1. ordered Hg$_{0.5}$Cd$_{0.5}$S (R3m), (10$\bar{1}$4) face, outermost layer half a plane of HgCd, subsurface 2 S, from the bulk band edges: hybrid DFT (HSE06) electron affinity 4.9 eV
2. Cu$_2$SeTe$_2$Zr (C2/m), (40$\bar{1}$) face, outermost layer Te, subsurface Cu and Te, from the bulk band edges: DFT (r2SCAN) electron affinity 4.3 eV
3. α-O$_6$P$_2$Zn, (110) face, outermost layer O, subsurface ZnO, from the bulk band edges: DFT (r2SCAN) electron affinity 2.5 eV
4. Ca$_2$ClFeO$_3$ (P4/nmm), (102) face, outermost layer O, subsurface Fe, Ca, O and O, from the bulk band edges: r²SCAN+U electron affinity 2.0 eV
5. CMgN$_2$ (P6$_3$/mmc), (10$\bar{1}$2) face, outermost layer N, subsurface C, from the bulk band edges: DFT (r2SCAN) electron affinity 2.0 eV
6. Ca$_2$CuF$_8$ (C2/m), (110) face, outermost layer F, subsurface F and Ca, from the bulk band edges: hybrid DFT (HSE06) (remark: The electron affinity lies outside the usual range, so it may be wrong) electron affinity 8.0 eV
7. B$_6$Ba$_7$O$_{18}$Zr (R$\bar{3}$), (10$\bar{1}$1) face, outermost layer BO, subsurface O, from the bulk band edges: DFT (r2SCAN) electron affinity 1.3 eV
8. AgInMg$_2$S$_4$ (I$\bar{4}$2m), (001) face, outermost layer half a plane of AgIn, subsurface 2 S, from the bulk band edges: hybrid DFT (HSE06) electron affinity 4.7 eV